Calculated properties

r²SCAN+rVV10 run on hydroxylated beta-Ga2O3 (010) surface with 5.8 terminal and 5.8 bridging OH groups per square nanometre, reaction O-H* + TiCl4 → O-TiCl3* + HCl (first ligand exchange), 1.37 nm² cell (remark: not checked against measurements) finished: adsorption energy before reaction (negative if bound) = -1.85 eV, reaction energy (from the separated reactants to the separated products, at the best site found) = -1.41 eV
RPBE//r²SCAN+rVV10 run on silanol-terminated SiO2(101) in the α-cristobalite structure, αOH = 4.9 OH/nm² (single silanols only), reaction O-Si(nPr)Cl2* + H2O → O-Si(nPr)Cl(OH)* + HCl (co-reactant's ligand exchange; following O-H* + Si(nPr)Cl3 → O-Si(nPr)Cl2* + HCl; the grafted Si is bonded to one O of the surface), 1.63 nm² cell (remark: not checked against measurements) finished: adsorption energy before reaction (negative if bound) = -0.19 eV, reaction energy (from the separated reactants to the separated products) = -0.31 eV, reaction energy (from the separated reactants to the separated products, at the best site found) = -0.22 eV, reaction energy (from the separated reactants to the adsorbed products, before desorption) = -0.45 eV, desorption energy of the gaseous product = 0.13 eV